Simulation summary

bixbyite In2O3 [Ia-3], W on In's site next to interstitial O, charge +1, on the In site with 6 O at 2.13 to 2.23 Å | r²SCAN | Bader charge of one O atom 0.9 Å from the defect center -1.09 e | O Bader charge averaged over 2 atoms located 2.0 Å from the center of the defect -1.19 e | Bader charge of one O atom 2.1 Å from the defect center -1.22 e | Bader charge of one O atom 2.3 Å from the defect center -1.26 e | Bader charge of one O atom 2.9 Å from the defect center -1.25 e | In Bader charge averaged over 2 atoms located 2.9 Å from the center of the defect 1.96 e